2H-WTe$_2$ [P6$_3$/mmc], at a pressure of 2 GPa | rev-vdW-DF2 | energy at which optical absorption first reaches 10 per micrometre 1.373 eV | 589 nm reflectivity 47.70 % | index of refraction at 589 nm 4.892 | Im(ñ) at 589 nm 1.643 | index of refraction at 193 nm 1.648 | Im(ñ) at 193 nm 2.236
Mg$_2$Ge$_5$ZnO$_8$ [P4mm], at a pressure of 0.5 GPa | B3LYP | energy at which optical absorption first reaches 10 per micrometre 4.279 eV | 589 nm reflectivity 15.14 % | index of refraction at 589 nm 2.274 | Im(ñ) at 589 nm 0.000 | index of refraction at 193 nm 2.538 | Im(ñ) at 193 nm 1.345